Simulation summary

DD-PBE0 on HSE06 geometries run on hexagonal lanthanum sesquioxide, O–Hf defect pair (O_i–Hf_La), charge 0, spin 1/2, about Cs symmetry, nucleus: Hf with 5 O at 2.00 to 2.11 Å, part of the defect, 3.32 Å from the atom with the most spin (remark: this charge is never the stable one) finished: spin-up minus spin-down electron count in the atom's Voronoi cell = 0.000 electrons
r²SCAN on HSE06 geometries run on m-hafnium(IV) oxide, Sr–S defect pair (Sr_Hf–S_O), charge -1, spin 1/2, on the O site with 3 Hf at a mean 2.08 Å, about C1 symmetry, nucleus: O with 3 Hf at 2.07 to 2.20 Å and 1 Sr at 2.42 Å, 3.02 Å from the atom with the most spin (remark: this charge is never the stable one) finished: nuclear quadrupole coupling constant of ¹⁷O = 0.96 MHz, spin-up minus spin-down electron count in the atom's Voronoi cell = 0.030 electrons
HSE06 on r²SCAN geometries run on In-Zn-O in the amorphous phase (In:Zn at. ratio 1:3), O atom (bonded to 2 In and 3 Zn; to 1 In and 3 Zn without the defect; 3.27 Å from the defect) at an O vacancy (charge +2; the missing O was bonded to 1 In and 2 Zn; nearest metals Zn at 2.2 Å, In at 2.2 Å, Zn at 2.2 Å, Zn at 2.5 Å and Zn at 2.8 Å) (remark: such values missed their lab check; a learned potential made the glass; the sign means little, as η is near 1) finished: ¹⁷O C_Q = -2.20 MHz
r²SCAN-D4/SMD//B3LYP-D4 run on TaO(OH)2–OTaO(OH)2 + H2O (aqueous Ta–O cleavage, Ta2O5 cluster model), +2 explicit H2O, pure H2O, hydrolysis (remark: this method missed its lab check; rough, as its top isn't a saddle; the metal has fewer neighbors than in many solids, so may react far more easily than its film; the metal may hold too few waters; ωB97M-V's barriers on metals are below measured ones; forms with a further bridge, which can be much lower, were left out) finished: effective activation Gibbs energy at 25 °C (maximum rise above the lowest preceding minimum, reactants included) = 50.7 kJ/mol, per-bond log10 TST rate (rate in s⁻¹) in water alone at T = 25 °C = 3.9